Simulation summary

crystal & symmetry & case & method & decohesion stress at 2.2 Å opening without atomic relaxation [GPa] \\
\hline
Cu & Fm3̄m, No. 225 & cleavage along a (111) plane doped with Hf at Cu sites, 4.52 Hf per nm² or 1 per 4 primitive cells of the plane, neutral cell, cut between atomic planes 2.06 Å apart & DFT (r2SCAN) & 3.50 \\